First-principles data

Crystal  Symmetry  Case  Method  Work function φ [eV]
Y₅InTe₄  I4/m, tetragonal  (110) facet  r2SCAN+rVV10  2.91
LaMg3  Fm-3m  (311) surface  r2SCAN+rVV10  3.25
Heusler Co₂ZrSn  Fm3̄m, cubic  (331) facet  r²SCAN  3.67
MnFe₃  P4/mmm, tetragonal  (110) facet  r²SCAN  4.54
TiPd₂Cu  I4/mmm, tetragonal  (111) facet  r²SCAN  4.20
Ta₂OsB₂  P4/mnc, tetragonal  (101) facet  r²SCAN  4.56
LiSc4O5  I4/m  (100) surface  r²SCAN  3.31
Nb₅N₆  P6₃/mcm, hexagonal  (112̄2) facet  r²SCAN  4.03